Calculated properties

Within PBEsol, the (10-10) surface of NbV5 [P-3m1] (14.8 Å film) is found to have a calculated band gap of 0.00 eV.